Relaxed structures from a DFT study of interstitial Co in Zn2SnO4 (P4122)

They can include metastable forms and reference structures, such as a clean host or a free molecule. Learned potentials proposed many of the starting structures, and made any amorphous part.

A periodic cell (CoO64Sn16Zn32, charge +4, net moment 3 μB), relaxed in DD-RSH-CAM with forces of up to 0.24 eV/Å left:
113
Lattice="6.133 6.133 -8.6148 6.133 -6.133 -8.6148 -6.133 6.133 -8.6148" pbc="T T T"
Zn 4.759 6.131 -23.723
O 4.536 3.291 -21.679
O 4.541 6.016 -21.667
Zn 6.132 4.736 -21.571
O 7.677 3.208 -21.392
Zn 4.574 7.582 -20.643
O 2.92 4.562 -19.504
Sn 7.563 3.103 -19.364
O 6.187 4.556 -19.412
O 2.963 1.614 -19.206
O 9.005 1.62 -19.239
O 3.096 7.88 -19.214
O 6.115 1.558 -19.112
Zn 4.553 4.642 -18.311
O 1.61 0.132 -17.257
O 4.636 0.264 -17.324
O 7.646 2.93 -17.282
O 1.558 3.03 -17.309
O 1.546 6.232 -17.294
O 1.611 9.061 -17.303
O 10.667 0.112 -17.176
O 7.631 0.211 -17.215
Sn 9.216 1.484 -17.199
Sn 2.947 1.592 -17.144
Co 6.217 1.577 -17.12
O 4.594 2.874 -17.085
O 4.53 6.178 -17.102
Sn 3.035 7.532 -17.127
Zn 1.521 4.658 -16.112
O 6.054 1.6 -15.219
O 9.328 1.651 -15.162
Zn -1.409 6.154 -15.185
O -0.084 1.619 -15.125
O 3.237 1.587 -15.139
Sn -1.444 3.102 -15.063
O -0.126 7.712 -15.1
O 3.179 7.732 -15.097
Sn -1.466 9.223 -15.112
O -0.09 10.693 -15.055
O 9.298 -1.584 -14.998
O 5.984 -1.51 -15.01
Sn 4.662 3.122 -15.009
O -0.116 4.617 -14.994
O 6.047 4.561 -14.968
Zn 4.732 6.163 -14.994
O 3.21 -1.532 -14.94
Zn 4.702 0.047 -14.876
O 3.179 4.548 -14.935
Zn 7.722 1.577 -13.957
Zn 1.51 7.694 -13.972
Zn 1.519 1.561 -13.945
O 4.508 -2.894 -12.975
Sn 9.147 -1.421 -12.96
O -1.585 3.24 -13.01
O 4.541 3.212 -12.982
Zn 0.048 4.749 -12.974
Sn 3.033 -1.428 -12.879
Zn 6.101 -1.383 -12.881
O 4.527 -0.06 -12.888
O 7.688 -0.048 -12.85
Sn 3.067 4.709 -12.885
Zn 6.132 4.758 -12.86
O 4.552 6.051 -12.908
O 7.721 -2.922 -12.8
O 1.541 -0.068 -12.822
O 1.588 3.235 -12.784
O 7.744 3.222 -12.775
O 1.567 6.067 -12.801
O -1.575 6.073 -12.622
Zn -1.644 7.958 -11.901
Zn 4.586 1.572 -11.773
Sn 7.564 -3.024 -10.762
O 2.887 -1.58 -10.833
O 6.197 -1.565 -10.816
O -3.04 4.512 -10.85
O 0.039 4.546 -10.776
O 2.915 4.577 -10.826
O 6.276 4.579 -10.766
O 6.213 -4.511 -10.679
Zn 1.358 0.019 -10.739
Zn 7.477 -0.009 -10.75
O 2.887 1.586 -10.65
O 6.264 1.6 -10.706
O -0.044 1.736 -10.703
Sn 1.491 3.078 -10.743
Sn 7.609 3.081 -10.725
Zn 1.515 6.153 -10.735
Zn -1.47 5.816 -10.62
Zn -1.479 3.273 -10.248
Zn 4.564 -1.52 -9.695
Zn 4.609 4.594 -9.665
O 1.548 0.11 -8.66
O 1.568 2.952 -8.704
Zn 6.096 -4.714 -8.608
O 4.532 0.123 -8.601
Zn 6.113 1.44 -8.618
Sn 3.042 1.476 -8.598
O 4.51 -3.162 -8.49
Zn -0.005 1.357 -8.481
O 4.529 2.937 -8.53
O -1.583 2.806 -8.406
Zn 1.529 -1.477 -7.487
Zn -4.569 4.59 -7.527
Zn 1.492 4.597 -7.517
O 3.207 1.583 -6.545
O -0.104 1.6 -6.423
Sn -1.471 3.089 -6.397
O 3.229 -1.508 -6.336
Zn 1.548 1.56 -5.354
Sn 3.047 -1.432 -4.317
O 1.594 -0.068 -4.188
Zn -1.561 1.582 -3.21
Zn 1.341 0.057 -2.123

A periodic cell (CoO64Sn16Zn32, charge +3), relaxed in DD-RSH-CAM with forces of up to 0.15 eV/Å left:
113
Lattice="6.133 6.133 -8.6148 6.133 -6.133 -8.6148 -6.133 6.133 -8.6148" pbc="T T T"
Zn 4.737 6.137 -23.73
O 4.532 3.281 -21.683
O 4.539 6.013 -21.672
Zn 6.136 4.74 -21.58
O 7.677 3.218 -21.398
Zn 4.57 7.573 -20.634
O 2.932 4.571 -19.501
Sn 7.55 3.111 -19.361
O 6.19 4.583 -19.434
O 2.97 1.617 -19.231
O 9.005 1.637 -19.229
O 3.089 7.863 -19.213
O 6.132 1.589 -19.146
Zn 4.576 4.624 -18.295
O 1.616 0.139 -17.262
O 7.558 2.905 -17.28
O 1.625 2.999 -17.315
O 1.545 6.216 -17.283
O 1.608 9.047 -17.3
O 10.626 0.13 -17.176
O 4.699 0.347 -17.224
O 7.526 0.26 -17.236
Sn 3.05 1.542 -17.166
Sn 9.15 1.496 -17.182
Co 6.114 1.596 -17.19
O 4.681 2.922 -17.099
O 4.535 6.177 -17.1
Sn 3.034 7.519 -17.127
Zn 1.539 4.617 -16.112
O 6.066 1.612 -15.257
O 9.308 1.652 -15.152
Zn -1.411 6.15 -15.172
Zn 4.735 0.009 -15.066
O -0.099 1.62 -15.13
O 3.225 1.632 -15.146
Sn -1.463 3.1 -15.062
O -0.13 7.711 -15.095
O 3.175 7.718 -15.097
Sn -1.469 9.229 -15.11
O -0.097 10.701 -15.069
O 3.203 -1.566 -14.952
O 6.007 -1.56 -14.993
Sn 4.693 3.105 -15.019
O -0.116 4.607 -14.99
Zn 4.733 6.15 -14.988
O 3.198 4.55 -14.93
O 6.055 4.576 -14.943
Zn 1.541 1.574 -13.98
Zn 7.669 1.579 -13.987
Zn 1.512 7.7 -13.965
O 4.502 -2.901 -12.972
Sn 9.146 -1.427 -12.959
O 4.537 -0.059 -12.96
O -1.587 3.227 -13.002
O 4.549 3.218 -12.981
Zn 0.035 4.753 -12.95
Sn 3.042 -1.415 -12.899
Zn 6.099 -1.373 -12.894
O 7.69 -0.047 -12.856
Sn -3.069 4.707 -12.897
Sn 3.07 4.709 -12.884
Zn 6.135 4.757 -12.85
O 4.554 6.056 -12.89
O 7.727 -2.925 -12.794
O 1.545 -0.057 -12.847
O 1.589 3.239 -12.783
O 7.751 3.225 -12.762
O 1.566 6.067 -12.8
O -1.56 6.053 -12.572
Zn -1.605 7.94 -11.892
Zn 4.591 1.551 -11.814
Sn 7.581 -3.025 -10.753
O 2.888 -1.573 -10.844
O 6.202 -1.566 -10.81
Zn 1.359 0.028 -10.755
Zn 7.493 -0.014 -10.754
O -3.038 4.503 -10.821
O 0.028 4.539 -10.77
O 2.906 4.587 -10.82
O 6.273 4.577 -10.751
O 6.215 -4.506 -10.663
O 2.893 1.59 -10.658
O 6.259 1.588 -10.711
O -0.036 1.726 -10.702
Sn 1.491 3.083 -10.745
Sn 7.606 3.073 -10.718
Zn 1.485 6.177 -10.733
Zn -1.452 5.844 -10.445
Zn -1.482 3.289 -10.234
Zn 4.562 -1.523 -9.698
Zn 4.598 4.606 -9.659
O 1.55 0.102 -8.658
O 1.572 2.954 -8.707
Zn 6.109 -4.712 -8.596
O 4.534 0.122 -8.596
Zn 6.116 1.427 -8.619
Sn 3.039 1.469 -8.605
O 4.467 -3.152 -8.484
Zn -0.004 1.349 -8.483
O 4.524 2.934 -8.527
O -1.58 2.785 -8.407
Zn 1.514 -1.502 -7.486
Zn -4.562 4.597 -7.542
Zn 1.465 4.627 -7.537
O 3.206 1.583 -6.549
O -0.1 1.58 -6.42
Sn -1.47 3.068 -6.391
O 3.155 4.549 -6.39
O 3.223 -1.507 -6.311
Zn 1.55 1.558 -5.343
O 1.599 -0.069 -4.17
Zn -1.566 1.589 -3.186
Zn 1.348 0.059 -2.109

A periodic cell (CoO64Sn16Zn32, charge +3, net moment 4 μB), relaxed in DD-RSH-CAM with forces of up to 0.13 eV/Å left:
113
Lattice="6.133 6.133 -8.6148 6.133 -6.133 -8.6148 -6.133 6.133 -8.6148" pbc="T T T"
Zn 4.751 6.133 -23.727
O 4.536 3.28 -21.678
O 4.542 6.013 -21.669
Zn 6.138 4.739 -21.575
O 7.682 3.222 -21.399
Zn 4.571 7.577 -20.636
O 2.921 4.575 -19.505
Sn 7.569 3.118 -19.364
O 6.194 4.578 -19.424
O 2.954 1.622 -19.233
O 6.141 1.6 -19.166
O 9.015 1.633 -19.236
O 3.088 7.865 -19.211
Zn 4.562 4.631 -18.296
O 1.595 0.135 -17.266
O 7.635 2.938 -17.287
O 1.591 2.999 -17.315
O 1.546 6.219 -17.287
O 1.602 9.046 -17.301
O 10.656 0.124 -17.174
O 7.614 0.206 -17.225
O 4.616 0.3 -17.24
Sn 3.019 1.546 -17.161
Sn 9.191 1.494 -17.19
Co 6.13 1.551 -17.156
O 4.598 2.963 -17.087
O 4.532 6.182 -17.1
Sn 3.035 7.524 -17.124
Zn 1.531 4.619 -16.116
O 6.063 1.624 -15.219
O 9.318 1.652 -15.155
Zn -1.407 6.146 -15.183
Zn 4.704 0.004 -15.061
O -0.094 1.62 -15.117
O 3.219 1.623 -15.135
Sn -1.454 3.098 -15.059
O -0.128 7.707 -15.094
O 3.177 7.72 -15.094
Sn -1.463 9.223 -15.107
O -0.091 10.693 -15.062
O 3.2 -1.564 -14.953
O 6.003 -1.549 -15.002
Sn 4.66 3.121 -15.019
O -0.115 4.609 -14.984
O 6.05 4.568 -14.952
Zn 4.732 6.155 -14.99
O 3.181 4.568 -14.924
Zn 1.536 1.574 -13.967
Zn 7.69 1.581 -13.971
Zn 1.513 7.702 -13.964
O 4.509 -2.897 -12.978
Sn 9.15 -1.427 -12.96
O 4.533 -0.051 -12.965
O -1.588 3.231 -13.004
O 4.541 3.222 -12.979
Sn 3.044 -1.415 -12.902
Zn 6.1 -1.366 -12.902
O 7.696 -0.046 -12.854
Sn -3.075 4.706 -12.899
Sn 3.065 4.716 -12.882
Zn 0.036 4.763 -12.947
Zn 6.134 4.759 -12.859
O 4.552 6.058 -12.896
O 7.723 -2.92 -12.8
O 1.548 -0.058 -12.837
O 1.585 3.243 -12.78
O 7.744 3.225 -12.767
O 1.567 6.076 -12.794
O -1.566 6.05 -12.563
Zn -1.61 7.934 -11.889
Zn 4.587 1.555 -11.814
O 2.899 -1.563 -10.85
Sn 7.572 -3.025 -10.756
O 6.2 -1.562 -10.821
Zn 7.485 -0.012 -10.754
O -3.055 4.492 -10.827
O 0.036 4.543 -10.765
O 2.91 4.584 -10.821
O 6.268 4.571 -10.761
O 6.21 -4.504 -10.675
Zn 1.361 0.026 -10.75
O 2.89 1.588 -10.655
O 6.256 1.59 -10.713
O -0.039 1.732 -10.703
Sn 1.487 3.083 -10.743
Sn 7.604 3.072 -10.721
Zn 1.499 6.173 -10.732
Zn -1.482 5.818 -10.458
Zn -1.483 3.279 -10.242
Zn 4.568 -1.525 -9.701
Zn 4.603 4.604 -9.659
O 1.553 0.106 -8.658
O 1.574 2.943 -8.705
Zn 6.115 -4.707 -8.595
O 4.536 0.12 -8.6
Zn 6.116 1.43 -8.62
Sn 3.044 1.468 -8.601
O 4.5 -3.152 -8.485
Zn -0.005 1.348 -8.481
O 4.528 2.934 -8.527
O -1.58 2.789 -8.406
Zn 1.524 -1.494 -7.486
Zn -4.565 4.598 -7.545
Zn 1.486 4.605 -7.53
O 3.212 1.58 -6.546
O -0.099 1.586 -6.419
Sn -1.467 3.073 -6.397
O 3.166 4.545 -6.386
O 3.231 -1.503 -6.312
Zn 1.552 1.56 -5.345
O 1.596 -0.068 -4.177
Zn -1.56 1.591 -3.199
Zn 1.333 0.058 -2.114
